DFT results

compound, space group, case, method, remark, result
reaction ScBr3(g) + SiH4(g) → Sc(SiH3)Br2(g) + HBr(g), -, -, ωB97X-D3(BJ), -, d(Sc-Br) for the reacting bond of reactant 1 2.41 Å; Mayer bond order (MBO) of the reactive Sc–Br bond in the first reactant 1.12; first reactant's Hirshfeld charge on scandium 0.59 e; d(H–Si) of the reacting bond in the second reactant 1.48 Å; Mayer bond order of the reacting H-Si bond in the second reactant 0.96
a-SiO2 (4.1 OH/nm²), -, "reaction [C4H10O2Si]H* + MoO2Cl2 → [C4H10O2Si]MoO2Cl* + HCl at a full inhibitor layer of butyltrihydroxysilane (bound by Si(nBu)(OH)3 + H* → SiC4H11O2* + H2O; 2.8 per nm²), less one molecule per cell,, 1.45 nm² supercell", ωB97M-V//r2SCAN+rVV10, not checked against measurements; an unconfirmed saddle; one patch of a glass that a learned potential made; the slab has a lower form, ETS − E(separated reactants) -0.23 eV; activation barrier from the adsorbed state 0.82 eV
amorphous InZnO_x (In/Zn = 1/1), -, "In atom (bonded to 5 O and 1 H; to 6 O without the defect; 2.14 Å from the defect) at an O vacancy holding one H (charge +1; as H on metal; the missing O was bonded to 3 In and 1 Zn; nearest metals Zn at 2.0 Å, In at 2.2 Å, In at 2.2 Å, In at 2.7 Å and Zn at 3.3 Å)", LAK on r2SCAN geometries, "such values missed their lab check, which had only other elements; a learned potential made the glass", quadrupole coupling constant C_Q of ¹¹⁵In -96 MHz
monoclinic hafnium(IV) oxide, P21/c, "O vacancy defect, O site surrounded by 4 Hf atoms averaging 2.20 Å away, m_tot(q = +1) = 1 μB, m_tot(q = 0) = 0 μB, q = +1 not in its ground-state configuration", HSE06, such values missed their lab check, "spectral width of the emission at T = 0 K (e⁻ capture, initial q = +1) 0.48 eV"
Si–N acid hydrolysis with H3O⁺(aq) at Si(NH2)2-NH in cyclo-Si(NH2)2NH(SiH2NH)2 (Si3N4 cluster model), -, "associative attack at 1 molar etchant, with 3 more water molecules included explicitly", r2SCAN-D4/SMD//B3LYP-D4, this method missed its lab check, "Gibbs energy change ΔG for forming the prereaction complex from the separated reactants at 25 °C -22.8 kJ mol⁻¹; activation free energy from the separated reactants to the first transition state (Si–O bond formation) at 25 °C 6.7 kJ mol⁻¹; ΔG(INT1, adduct) at 25 °C relative to separated reactants -9.1 kJ mol⁻¹; ΔG(separated reactants → TS2) at 25 °C with 2 H transfers in TS2 1.3 kJ mol⁻¹; Gibbs free energy of the second intermediate (adduct) relative to the separated reactants at 25 °C -17.1 kJ mol⁻¹; ΔG(separated reactants → TS3) at 25 °C with 2 H transfers in TS3 0.0 kJ mol⁻¹"
SiCl3CH2CHCH2 adsorbed on Si-terminated IrSi(011) (axes b < a < c), -, -, rev-vdW-DF2, this method missed its lab check, "adsorption energy E_ads (negative = bound) -1.31 eV; formation energy relative to CH4(g), SiH4(g), HCl(g) and H2(g) -0.88 eV"
amorphous InGaZnO_x (In/Ga/Zn molar ratio 1/2/1), -, "O atom (neighbours Ga at 1.87 Å (which has 5 O), Zn at 1.92 Å (4 O), In at 2.04 Å (5 O); 2.71 Å from the defect) at an O vacancy (charge 0; the missing O was bonded to 1 In and 2 Ga; nearest metals In at 1.6 Å, Ga at 1.7 Å, Ga at 2.1 Å, Ga at 3.5 Å and Ga at 3.7 Å), broadening width 1 eV, energies corrected to reproduce the experimental peak in ZnO", LAK with a full core hole on r2SCAN geometries, not checked against measurements; a learned potential made the glass, O K-edge absorption cross section at the 1st of 2 peaks 0.80 Mb; peak absorption cross section at the oxygen K edge (2nd peak out of 2) 0.76 Mb
low-density non-crystalline InGaZnO4 (mass density 4.75 g/cm³), -, "Zn atom (neighbours O at 1.97, 2.03, 2.06 and 2.16 Å; H at 1.71 Å; nearest metal In at 2.99 Å; 1.71 Å from the defect) at interstitial H (charge -1; as H on metal; nearest metals Zn at 1.7 Å, In at 1.8 Å, Zn at 2.9 Å, In at 3.2 Å and Ga at 3.3 Å)", r2SCAN, "not checked against measurements; a learned potential made the glass; usually not the lowest form at this charge; without the cell's charged background, about 0.2 eV higher per unit of positive charge; with the core hole its sign may differ", initial-state contribution to the Zn 1s binding energy shift from the average over Zn atoms in the defect-free film 0.18 eV; initial-state zinc 1s core-electron binding energy minus that of the same atom without the defect 0.38 eV
Rh (elemental rhodium), Fm-3m, Rh divacancy, PBEsol, not checked against measurements, association energy (isolated defects minus complex) for 2 × Rh vacancy 0.04 eV
Mo(110)-(2×1) with 0.5 ML of O in threefold hollow sites, -, "Cl atom (in Cl4Si2; bonded to Si; one of 4 alike) of reacted Si2Cl6 (split into Cl4Si2 (on O) and 2 × Cl (on Mo)), θ = 0.89 nm⁻²", r2SCAN ΔSCF on r2SCAN+rVV10 geometries, "its lab check passed, but had no case like this; other products may be lower", chlorine 2p3/2 electron binding energy below the Fermi level after calibration against a single experimental peak 200.04 eV
isolated system of one neutral tin atom and one neutral mercury atom, -, "lowest electronic state found, relative to the separated-atom limit", scalar-relativistic CCSD(T), not checked against measurements, interaction energy at a separation of 1.5 Å 39.70 eV; interaction energy at a separation of 1.6 Å 25.78 eV; interaction energy at a separation of 1.8 Å 10.68 eV; interaction energy at a separation of 2 Å 4.144 eV; interaction energy at a separation of 2.2 Å 1.324 eV; interaction energy at a separation of 2.4 Å 0.154 eV
a free-standing (101) film of 5 cation layers cut from tetragonal (P42/nmc) Hf0.5Zr0.5O2, -, "indexed on a 3.6 × 3.6 × 5.2 Å cell, Hf and Zr in alternate planes, 1×2 cell, bare", r2SCAN+rVV10, not checked against measurements, "distance between cation planes 1 and 2, counting from the side with the higher vacuum potential 2.903 Å; distance between cation planes 2 and 3, counting from the side with the higher vacuum potential 2.941 Å; distance between cation planes 3 and 4, counting from the side with the higher vacuum potential 2.948 Å; distance between cation planes 4 and 5, counting from the side with the higher vacuum potential 2.905 Å"